Simulation summary

formula	case	method	remark	result
near-interfacial V_O defect with one Cl atom added, a-SiO2 on a-InGaZnO4, model #2	at a depth of 1.2 Å in amorphous InGaZnO4 from interface 1	HISS	one site in one model; the defect moves or rebonds away from this site; a nearby site is lower; a lower structure may be missing; not checked against measurements	E_reaction (passivation, Cl2 reservoir) at EF = E_midgap of amorphous InGaZnO4, negative for exothermic -0.55 eV; passivation reaction energy with HCl as source and 1/2 H2 as by-product, EF at mid-gap of amorphous InGaZnO4 (negative if exothermic) 0.47 eV
Si dangling bond (backed by two N and one O) with added Cl near the interface of Si4O5N2 on Si(001)	at a depth of 4.1 Å in amorphous Si4O5N2 from interface 1	r²SCAN	one site in one model; the site was built around H, so may be tight; a lower structure may be missing; not checked against measurements	E(products) − E(reactants) for passivation by atom exchange with molecular Cl2, with εF at silicon midgap -1.19 eV; E(products) − E(reactants) for passivation by HCl yielding 1/2 H2, with εF at silicon midgap -0.22 eV